DFT results

CdHg2ZnS4 [Cm] was studied in Stillinger-Weber (force field), where its θD^el equals 240.4 K.
Within HSE06 hybrid DFT, ZrTi2TaGe2 [P4mm] is found to have a computed bandgap of 0.0 eV.
In2Ga2Al3As7 [R3m] was studied in r2SCAN meta-GGA, where its ρ_calc equals 4.739 g/cm³, its average nearest-neighbor distance equals 2.477 Å, its lattice parameter a equals 4.096 Å, its unit-cell parameter c equals 70.50 Å and its mean As-site bond distance (CN = 4) equals 2.513 Å.
Within PBEsol+SOC, CrWMo2Pt8 [I4/mmm] is found to have a computed bandgap of 0.0 eV.
Within MS2, SrPtAl2 [R3m] is found to have an electronic density of states near the Fermi level (within about 0.2 eV) of 0.516 states/eV per atom and an average Fermi velocity of 5.358 10⁵ m/s.
Within DFT (PBEsol), K3AuSeS [R3c] (remark: doubtful) is found to have a hole effective mass (harmonic mean over directions) of 2.722 mₑ.
MgGePAs [I212121] was studied in WC, where its computed minimum direct band gap equals 1.134 eV.
Ba2Zn2SiGe [P-6m2] was studied in MACE-MPA-0 (machine-learned potential), where its lowest zone-centre optic mode frequency (negative when imaginary) equals 61.55 cm^-1.
La2IrRh [Fm-3m] was studied in DFT-LDA (remark: doubtful), where its average Fermi velocity equals 3.466 10⁵ m/s.
Within DFT (PBEsol), BaRuCdH6 [Cm] (remark: doubtful) is found to have a static k value of 19.
BaSr3Mg2SbAs3 [Cm] was studied in r2SCAN meta-GGA (remark: doubtful), where its relative permittivity εr (electronic contribution, averaged over directions) equals 7.914 and its polarization-averaged long-wavelength refractive index equals 2.813.
Within SCAN+rVV10, ordered Hg0.2Mg0.8S [I-4m2] is found to have a hole effective mass (harmonic mean over directions) of 0.845 mₑ.